First-principles data

## amorphous InGaZnO4 of low density (5.53 g/cm³), O atom (bonded to 2 In and 1 Ga; 3.03 Å from the defect) at an O vacancy holding two H (charge +2; as one H on metal and a hydroxyl; the missing O was bonded to 2 In, 1 Ga and 1 Zn; nearest metals Ga at 1.7 Å, Zn at 2.0 Å, In at 2.6 Å, In at 2.9 Å and Ga at 3.1 Å)
r²SCAN results
remark: such values missed their lab check; a learned potential made the glass
¹⁷O NMR quadrupolar coupling parameter C_Q: 3.29 MHz
electric field gradient asymmetry parameter: 0.58